Relaxed structures from a DFT study of interstitial Li at the threading mixed (a+c) dislocation in AlN (P63mc)

They can include metastable forms and reference structures, such as a clean host or a free molecule. Learned potentials proposed many of the starting structures, and made any amorphous part.

The defect in the dipole's cell (Al336LiN336, charge -2, net moment 1 μB), relaxed in r2SCAN:
673
Lattice="18.421 -18.8895 1.8583 18.7425 18.8895 -2.6399 0 0 9.9566" pbc="T T T"
N 22.907 11.651 -1.533
Al 27.488 7.227 -1.418
N 16.743 11.725 -1.438
N 19.853 11.691 -1.401
Al 25.94 9.85 -1.267
N 21.595 14.372 -1.25
N 18.539 14.415 -1.184
N 15.459 14.459 -1.19
Al 26.077 4.567 -1.064
Al 24.439 7.201 -1.086
Al 13.509 9.945 -1.15
Al 15.112 7.208 -0.998
Al 22.88 9.867 -0.993
Al 24.468 12.518 -1.007
Al 23.038 4.515 -0.859
Al 18.261 7.213 -0.882
Al 21.37 7.199 -0.912
Al 16.665 9.916 -0.923
Al 19.793 9.892 -0.877
Al 15.18 12.641 -0.863
N 20.423 17.099 -0.934
N 17.346 17.159 -0.893
Al 27.894 1.992 -0.805
Al 16.831 4.519 -0.804
Al 19.957 4.518 -0.78
Al 18.317 12.6 -0.754
Al 21.418 12.567 -0.799
Al 31.427 1.186 -0.65
Al 24.844 1.84 -0.714
Al 34.521 1.009 -0.583
Al 18.673 1.822 -0.595
Al 21.762 1.817 -0.631
Al 17.017 15.331 -0.499
Al 20.107 15.284 -0.53
N 31.813 4.625 -0.343
Al 18.925 18.009 -0.225
Al 9.443 0.455 -0.069
Al 33.381 3.689 -0.102
N 7.09 4.405 -0.014
Al 28.722 -3.532 0.065
Al 6.559 0.779 0.066
Al 3.505 0.867 0.084
Al 13.174 -3.68 0.232
N 29.011 4.582 0.336
N 8.823 7.077 0.292
N 30.557 -4.261 0.425
Al 5.425 3.534 0.395
N 10.384 9.872 0.43
N 10.376 4.263 0.48
N 27.443 7.233 0.458
Al 30.417 -6.17 0.573
N 8.727 -4.67 0.64
Al 8.618 3.433 0.603
N 11.962 7.107 0.649
N 25.902 9.874 0.616
Al 11.765 -6.375 0.708
Al 7.184 6.199 0.695
N 7.179 -7.28 0.797
Al 30.568 3.729 0.79
N 26.06 4.544 0.818
N 24.42 7.203 0.801
N 13.526 9.923 0.768
Al 29.023 6.359 0.87
N 15.129 7.188 0.915
N 22.858 9.883 0.899
N 24.421 12.557 0.879
Al 10.255 -9.025 0.976
Al 10.277 -3.874 1.006
N 32.704 -1.549 1.01
N 13.674 4.411 0.96
N 23.04 4.506 1.033
Al 10.359 6.125 1.038
N 18.271 7.207 1.021
N 21.367 7.198 0.983
Al 27.475 8.988 1.036
N 16.672 9.921 0.985
N 19.787 9.901 1.022
N 15.162 12.654 1.04
Al 32.284 -3.435 1.093
N 27.92 1.911 1.077
N 16.85 4.496 1.104
N 19.969 4.506 1.12
N 18.299 12.617 1.149
N 21.385 12.594 1.097
Al 8.747 -6.418 1.208
N 5.84 -4.581 1.182
N 31.345 1.459 1.222
N 24.847 1.823 1.185
Al 11.932 8.976 1.189
N 29.572 -0.626 1.281
N 34.484 1.057 1.323
N 12.495 1.616 1.325
N 15.597 1.767 1.305
N 18.688 1.804 1.306
N 21.772 1.803 1.269
Al 25.99 6.33 1.299
N 26.608 -0.83 1.404
Al 27.627 3.701 1.369
Al 13.553 6.265 1.415
Al 24.413 8.976 1.373
Al 13.51 11.778 1.381
N 20.05 15.322 1.366
N 16.949 15.365 1.392
N 7.805 -1.972 1.508
N 20.493 -0.904 1.499
N 23.564 -0.899 1.461
Al 12.152 3.447 1.535
Al 22.93 6.301 1.536
Al 15.074 9.028 1.469
N 4.747 -1.838 1.626
N 11.317 -1.33 1.632
N 14.341 -0.99 1.628
N 17.419 -0.914 1.552
Al 24.612 3.627 1.616
Al 16.711 6.32 1.597
Al 19.838 6.313 1.631
Al 18.221 9.016 1.596
Al 21.335 8.987 1.561
Al 22.917 11.647 1.556
Al 16.69 11.734 1.643
N 22.316 -14.396 1.716
N 19.2 -14.34 1.737
Al 7.395 -3.752 1.74
N 19.209 -3.612 1.727
N 22.283 -3.619 1.68
N 25.363 -3.6 1.674
Al 34.291 -0.792 1.696
Al 15.314 3.59 1.71
Al 21.544 3.611 1.734
Al 19.833 11.686 1.678
N 18.886 18.055 1.669
N 20.91 -6.324 1.847
Al 31.333 -0.569 1.795
N 9.414 0.485 1.794
Al 26.441 0.986 1.835
Al 18.444 3.618 1.764
N 33.356 3.796 1.776
Al 21.562 14.354 1.832
Al 15.242 14.485 1.778
N 16.133 -14.279 1.889
N 24.062 -11.753 1.921
N 20.916 -11.696 1.867
N 19.41 -9 1.944
N 22.524 -9.035 1.912
N 17.823 -6.311 1.945
N 24.026 -6.338 1.866
N 16.156 -3.631 1.851
N 28.458 -3.495 1.923
Al 20.267 0.908 1.948
Al 23.355 0.916 1.897
Al 29.504 1.218 1.874
Al 18.466 14.395 1.881
Al 18.853 -17.975 1.982
N 17.817 -11.654 1.967
N 25.665 -9.06 2.024
N 27.169 -6.324 2.002
Al 4.414 -3.646 2.005
N 6.566 0.816 1.955
Al 14.12 0.841 2.004
N 3.52 0.896 1.982
Al 17.185 0.903 1.977
N 16.327 -8.986 2.122
N 13.146 -3.756 2.098
Al 22.068 -1.803 2.136
Al 25.15 -1.777 2.11
Al 28.202 -1.648 2.069
Al 32.988 2.011 2.085
Al 20.383 17.074 2.139
Al 20.723 -15.301 2.227
N 14.749 -11.623 2.241
N 14.768 -6.342 2.177
Al 18.995 -1.801 2.184
Al 11.173 0.527 2.178
Al 17.305 17.125 2.181
Al 17.651 -15.255 2.311
Al 20.773 -4.513 2.342
Al 23.858 -4.511 2.331
Al 15.933 -1.821 2.271
Al 9.488 -1.481 2.338
Al 6.354 -1.018 2.293
N 5.446 3.567 2.302
Al 22.458 -12.627 2.422
N 13.257 -8.977 2.441
Al 17.718 -4.509 2.436
Al 26.936 -4.482 2.371
Al 12.894 -1.967 2.393
Al 3.259 -0.926 2.363
Al 19.357 -12.588 2.451
Al 20.963 -9.913 2.499
Al 24.083 -9.947 2.536
Al 19.384 -7.209 2.506
Al 22.478 -7.226 2.462
N 30.386 -6.274 2.456
N 8.631 3.435 2.493
Al 16.299 -12.551 2.64
Al 17.883 -9.89 2.61
Al 25.612 -7.227 2.551
N 11.713 -6.344 2.586
Al 14.709 -4.554 2.646
N 30.418 3.781 2.57
N 7.207 6.211 2.604
N 11.714 -11.607 2.653
Al 27.23 -9.965 2.729
Al 16.331 -7.21 2.682
Al 8.192 1.595 2.655
Al 5.111 1.739 2.669
Al 2.026 1.796 2.682
N 28.942 6.39 2.743
Al 28.772 -7.163 2.83
Al 30.307 -4.347 2.778
N 10.149 -3.662 2.776
Al 31.964 4.664 2.816
Al 14.825 -9.87 2.871
N 10.204 -9.001 2.855
N 27.42 8.985 2.919
Al 13.27 -12.528 3.01
Al 13.29 -7.216 3.006
N 32.156 -3.456 3.03
Al 7.09 4.369 3.049
N 10.412 6.12 2.961
N 8.692 -6.365 3.086
Al 11.704 -4.558 3.105
N 11.963 8.962 3.106
N 27.514 3.641 3.232
N 25.931 6.305 3.187
Al 11.784 -9.87 3.261
N 13.582 6.247 3.325
N 24.375 8.962 3.261
N 13.532 11.826 3.28
N 12.139 3.451 3.429
Al 29.041 4.651 3.417
N 22.887 6.28 3.43
Al 8.793 7.077 3.355
N 15.092 9.03 3.378
N 22.905 11.651 3.445
Al 10.263 -7.257 3.451
N 24.539 3.595 3.507
N 16.708 6.305 3.502
N 19.814 6.296 3.532
N 18.223 9.014 3.499
N 21.318 8.98 3.457
Al 10.348 9.895 3.508
N 7.294 -3.666 3.605
N 34.255 -0.767 3.574
N 31.344 -0.526 3.644
N 15.294 3.566 3.617
N 21.493 3.582 3.633
Al 10.417 4.301 3.566
Al 27.481 7.24 3.567
N 19.846 11.694 3.577
N 16.715 11.754 3.55
N 26.383 0.966 3.739
N 29.438 1.137 3.732
N 18.41 3.592 3.668
Al 11.944 7.139 3.71
Al 25.937 9.854 3.71
N 21.593 14.371 3.725
N 15.396 14.552 3.729
Al 8.843 -4.63 3.758
N 20.219 0.877 3.85
N 23.297 0.885 3.8
Al 13.488 9.982 3.832
N 18.535 14.415 3.779
N 18.857 -17.944 3.882
Al 7.225 -7.267 3.894
N 4.346 -3.6 3.895
N 28.111 -1.666 3.927
N 14.093 0.804 3.899
N 17.148 0.869 3.876
Al 26.068 4.563 3.914
Al 24.436 7.202 3.892
N 22.013 -1.833 4.038
N 25.088 -1.804 4.018
N 32.983 2.049 3.964
Al 13.65 4.464 4.021
Al 15.106 7.221 3.979
Al 22.878 9.868 3.985
Al 24.467 12.519 3.97
N 20.432 17.1 4.04
N 20.738 -15.274 4.128
N 18.946 -1.834 4.083
Al 32.643 -1.695 4.088
N 11.154 0.556 4.052
Al 23.031 4.519 4.12
Al 18.256 7.22 4.095
Al 21.367 7.201 4.066
Al 16.65 9.935 4.054
Al 19.788 9.895 4.1
Al 15.143 12.716 4.102
N 17.381 17.167 4.083
N 17.654 -15.223 4.205
N 26.762 -4.556 4.245
N 20.718 -4.539 4.24
N 23.777 -4.543 4.235
N 15.889 -1.86 4.167
N 9.433 -1.38 4.239
N 6.299 -0.964 4.194
Al 27.904 1.981 4.194
Al 16.828 4.524 4.173
Al 19.952 4.521 4.198
Al 18.312 12.605 4.224
Al 21.415 12.568 4.178
N 19.356 -12.568 4.347
N 22.467 -12.608 4.324
Al 5.847 -4.603 4.279
N 17.666 -4.536 4.328
N 12.874 -2.021 4.271
N 3.21 -0.878 4.261
Al 21.75 1.822 4.349
Al 24.823 1.855 4.272
N 24.082 -9.951 4.442
N 20.952 -9.909 4.397
N 19.351 -7.219 4.401
N 22.45 -7.242 4.363
Al 29.602 -0.667 4.369
Al 34.46 0.976 4.37
Al 31.276 1.32 4.409
Al 12.497 1.688 4.395
Al 15.581 1.802 4.38
Al 18.667 1.825 4.383
Al 20.11 15.286 4.441
N 16.288 -12.515 4.525
N 17.862 -9.879 4.501
N 25.584 -7.26 4.46
N 14.643 -4.586 4.529
Al 23.538 -0.877 4.541
Al 26.587 -0.781 4.499
N 8.144 1.657 4.545
Al 17.038 15.344 4.451
Al 17.359 -17.037 4.609
N 27.243 -9.988 4.645
N 16.287 -7.215 4.569
N 29.806 -4.403 4.585
Al 28.184 -3.479 4.625
Al 7.749 -2.046 4.606
Al 17.404 -0.888 4.63
Al 20.472 -0.885 4.579
N 1.989 1.841 4.58
N 5.074 1.786 4.567
N 28.742 -7.202 4.736
Al 4.71 -1.869 4.703
Al 11.288 -1.208 4.728
Al 14.329 -0.945 4.705
N 31.948 4.793 4.659
Al 19.23 -14.379 4.82
Al 22.332 -14.426 4.791
N 14.795 -9.85 4.753
Al 19.192 -3.594 4.81
Al 22.244 -3.602 4.765
Al 25.281 -3.582 4.79
Al 18.948 18.014 4.754
N 13.246 -12.464 4.882
Al 20.929 -11.71 4.946
N 13.233 -7.233 4.889
Al 20.902 -6.312 4.924
Al 24.002 -6.324 4.934
Al 16.155 -3.604 4.938
Al 9.441 0.455 4.911
Al 33.389 3.702 4.891
Al 16.19 -14.317 4.984
Al 24.057 -11.764 4.991
Al 19.424 -8.999 5.026
Al 22.521 -9.033 4.987
Al 17.832 -6.296 5.029
N 11.619 -4.634 4.971
Al 6.555 0.778 5.043
N 7.09 4.405 4.965
Al 17.855 -11.668 5.056
N 11.736 -9.868 5.14
Al 25.647 -9.055 5.095
Al 27.118 -6.28 5.082
Al 3.497 0.866 5.06
Al 16.361 -8.977 5.209
Al 13.173 -3.679 5.21
Al 14.815 -11.619 5.326
N 10.204 -7.278 5.329
Al 14.791 -6.32 5.271
N 28.939 4.729 5.264
N 8.823 7.08 5.273
Al 5.424 3.533 5.373
N 27.427 7.275 5.447
N 10.381 9.88 5.422
Al 13.306 -8.984 5.536
Al 30.262 -6.121 5.481
Al 30.541 3.885 5.459
N 10.376 4.264 5.46
N 8.726 -4.67 5.617
Al 8.618 3.434 5.582
N 11.963 7.11 5.627
N 25.894 9.889 5.595
Al 11.764 -6.374 5.685
Al 7.185 6.2 5.675
N 13.537 9.927 5.744
Al 11.779 -11.622 5.752
N 7.177 -7.278 5.775
N 26.049 4.56 5.794
N 24.413 7.209 5.778
Al 10.252 -9.022 5.95
N 13.674 4.412 5.938
Al 29.014 6.433 5.86
N 15.13 7.189 5.891
N 22.856 9.884 5.877
N 24.42 12.562 5.858
Al 10.276 -3.874 5.98
N 32.799 -1.528 5.994
N 23.04 4.507 6.013
Al 10.361 6.128 6.016
N 18.271 7.206 5.998
N 21.367 7.197 5.961
Al 27.467 9.019 6.02
N 16.675 9.92 5.96
N 19.789 9.898 5.999
N 15.19 12.701 6.016
Al 30.105 -3.303 6.11
N 29.778 -1.269 6.125
N 28.015 1.964 6.088
N 16.851 4.496 6.081
N 19.97 4.505 6.098
N 18.317 12.617 6.129
N 21.392 12.593 6.075
Al 8.746 -6.417 6.185
N 5.84 -4.58 6.159
N 21.779 1.804 6.249
N 24.87 1.833 6.17
Al 11.937 8.984 6.161
N 34.544 1.061 6.267
N 31.433 1.191 6.331
N 12.496 1.617 6.303
N 15.598 1.768 6.283
N 18.69 1.804 6.285
Al 27.643 3.767 6.324
Al 25.984 6.344 6.273
Al 13.504 11.799 6.318
N 20.099 15.326 6.34
N 23.569 -0.895 6.439
N 26.631 -0.789 6.395
Al 13.554 6.266 6.393
Al 15.078 9.027 6.444
Al 24.411 8.98 6.351
N 17.096 15.376 6.356
N 17.324 -16.997 6.5
N 28.262 -3.432 6.541
N 7.807 -1.971 6.485
N 17.42 -0.913 6.53
N 20.496 -0.904 6.479
Al 12.152 3.448 6.513
Al 22.929 6.303 6.515
Al 21.336 8.985 6.54
Al 22.921 11.646 6.534
Al 32.52 -3.289 6.572
N 4.751 -1.838 6.603
N 11.319 -1.328 6.61
N 14.343 -0.989 6.606
Al 24.617 3.633 6.597
Al 16.712 6.319 6.574
Al 19.838 6.312 6.61
Al 18.224 9.014 6.572
Al 16.702 11.726 6.607
N 22.315 -14.397 6.695
N 19.199 -14.346 6.715
Al 7.394 -3.751 6.718
N 19.208 -3.61 6.708
N 22.278 -3.617 6.667
N 25.358 -3.594 6.695
Al 34.35 -0.759 6.665
Al 15.315 3.59 6.689
Al 18.445 3.618 6.743
Al 21.546 3.611 6.713
Al 19.844 11.679 6.656
N 18.92 18.065 6.651
N 20.917 -11.697 6.846
N 20.91 -6.323 6.826
N 24.022 -6.335 6.841
N 16.157 -3.628 6.83
Al 31.34 -0.618 6.779
N 9.415 0.486 6.773
Al 26.51 1.026 6.806
N 33.359 3.739 6.763
Al 21.59 14.351 6.811
N 16.147 -14.276 6.869
N 24.063 -11.752 6.901
N 17.824 -11.65 6.947
N 19.413 -8.999 6.923
N 22.525 -9.034 6.891
N 17.827 -6.305 6.923
N 6.567 0.818 6.933
Al 20.273 0.909 6.928
Al 23.373 0.92 6.876
Al 18.55 14.389 6.868
Al 15.511 14.475 6.881
Al 18.833 -17.981 6.956
N 25.667 -9.055 7.006
N 27.165 -6.293 6.997
Al 4.415 -3.646 6.98
Al 28.195 -1.675 7.029
Al 14.121 0.842 6.982
N 3.526 0.897 6.959
Al 17.187 0.904 6.955
Al 29.795 1.9 6.997
Al 33.042 1.932 7.025
N 16.339 -8.97 7.099
N 13.148 -3.752 7.076
Al 22.076 -1.8 7.119
Al 25.166 -1.759 7.089
Al 20.406 17.074 7.121
Al 20.721 -15.304 7.204
N 14.777 -11.574 7.211
N 14.771 -6.335 7.155
Al 18.998 -1.799 7.164
Al 11.173 0.528 7.155
Al 17.349 17.133 7.158
Al 17.648 -15.268 7.286
Al 20.774 -4.512 7.324
Al 23.866 -4.51 7.32
Al 15.935 -1.819 7.25
Al 9.49 -1.485 7.316
Al 6.357 -1.018 7.27
Al 3.266 -0.925 7.34
N 5.448 3.569 7.28
N 30.365 3.698 7.333
Al 19.358 -12.591 7.43
Al 22.459 -12.627 7.401
N 13.265 -8.96 7.42
Al 22.48 -7.224 7.439
N 30.401 -6.254 7.385
Al 17.719 -4.505 7.415
Al 27.029 -4.448 7.4
Al 12.895 -1.964 7.371
Al 20.965 -9.914 7.477
Al 24.085 -9.944 7.515
Al 19.385 -7.207 7.484
Al 25.62 -7.215 7.523
N 8.632 3.437 7.472
Al 16.3 -12.544 7.612
N 11.721 -11.566 7.634
Al 17.886 -9.887 7.588
N 11.714 -6.336 7.564
Al 14.71 -4.549 7.624
Al 8.194 1.597 7.633
Al 5.115 1.741 7.647
N 7.21 6.217 7.583
Al 27.233 -9.958 7.712
Al 16.336 -7.2 7.661
Al 2.036 1.799 7.66
Al 31.924 4.565 7.729
N 28.96 6.353 7.745
N 10.199 -8.983 7.831
Al 28.826 -7.12 7.796
N 10.151 -3.655 7.75
Al 14.839 -9.842 7.851
N 10.414 6.121 7.939
N 27.425 8.979 7.902
Al 13.303 -12.432 8.014
Al 13.293 -7.203 7.984
Al 7.091 4.373 8.027
N 8.691 -6.357 8.064
Al 11.705 -4.551 8.081
N 11.976 8.955 8.081
Al 11.784 -9.838 8.237
N 27.535 3.663 8.208
N 25.931 6.305 8.16
N 24.377 8.962 8.24
N 13.584 6.242 8.304
Al 8.798 7.085 8.333
N 13.592 11.769 8.256
Al 10.263 -7.244 8.43
Li 31.021 -4.38 8.418
N 32.636 -3.25 8.401
N 12.139 3.45 8.408
Al 29.102 4.606 8.426
N 22.891 6.278 8.41
N 15.108 9.01 8.356
N 21.322 8.978 8.436
N 24.553 3.59 8.489
Al 10.416 4.301 8.543
N 16.713 6.298 8.48
N 19.819 6.291 8.51
N 18.233 9.004 8.476
Al 10.377 9.909 8.475
N 7.299 -3.663 8.583
N 34.342 -0.684 8.558
N 15.296 3.564 8.596
N 18.414 3.589 8.647
N 21.5 3.579 8.612
Al 8.847 -4.624 8.736
N 31.335 -0.575 8.658
N 26.423 0.945 8.706
Al 11.946 7.134 8.687
N 20.227 0.874 8.829
N 23.315 0.878 8.777
N 29.554 1.306 8.752
N 18.876 -17.941 8.858
Al 7.224 -7.258 8.874
N 4.362 -3.597 8.871
N 28.257 -1.728 8.941
N 14.095 0.803 8.877
N 17.152 0.867 8.855
N 33.032 2.031 8.916
N 22.041 -1.834 9.019
N 25.143 -1.804 8.99
N 11.156 0.555 9.03
Al 13.651 4.461 8.999
N 20.742 -15.271 9.107
N 15.893 -1.861 9.146
N 18.957 -1.835 9.062
Al 32.774 -1.577 9.09
N 17.66 -15.221 9.182
N 20.751 -4.536 9.222
N 23.878 -4.535 9.221
N 12.876 -2.022 9.25
N 9.435 -1.38 9.218
N 6.305 -0.962 9.172
N 3.224 -0.875 9.239
N 19.356 -12.566 9.326
N 22.47 -12.603 9.303
N 22.469 -7.231 9.343
Al 5.856 -4.601 9.258
N 17.676 -4.537 9.308
N 27.125 -4.466 9.336
N 20.956 -9.905 9.376
N 24.092 -9.939 9.422
N 19.357 -7.217 9.379
N 25.627 -7.228 9.437
Al 29.606 -0.566 9.355
Al 12.499 1.687 9.374
Al 15.583 1.8 9.358
N 16.278 -12.528 9.501
N 17.86 -9.882 9.48
N 16.287 -7.221 9.55
N 14.646 -4.588 9.508
Al 23.574 -0.885 9.519
Al 26.658 -0.826 9.473
N 8.147 1.659 9.524
N 5.08 1.788 9.546
Al 17.384 -17.033 9.582
N 27.257 -9.97 9.628
Al 7.752 -2.045 9.586
Al 17.41 -0.89 9.609
Al 20.488 -0.889 9.557
N 2.001 1.845 9.56
N 14.788 -9.869 9.739
N 28.84 -7.15 9.727
Al 22.298 -3.605 9.738
Al 25.437 -3.577 9.74
Al 4.719 -1.869 9.682
Al 11.29 -1.209 9.707
Al 14.331 -0.947 9.683
Al 19.232 -14.377 9.797
Al 22.334 -14.423 9.769
Al 19.21 -3.597 9.787
N 13.233 -12.514 9.891
Al 20.93 -11.707 9.924
N 13.233 -7.237 9.868
Al 20.912 -6.312 9.903
Al 24.029 -6.318 9.917
N 11.618 -4.634 9.949
Al 16.16 -3.606 9.916
Al 16.182 -14.333 9.957
Al 24.06 -11.757 9.969
Al 17.848 -11.674 10.031
Al 19.423 -9 10.004
Al 22.525 -9.027 9.965
Al 17.834 -6.3 10.008
N 11.735 -9.878 10.118
Al 25.659 -9.04 10.073
Al 27.191 -6.281 10.057
Al 16.357 -8.986 10.191
Al 14.807 -11.646 10.317
N 10.205 -7.281 10.309
Al 14.791 -6.323 10.251
Al 13.304 -8.99 10.516
Al 11.782 -11.63 10.738
N 17.355 -16.977 11.484
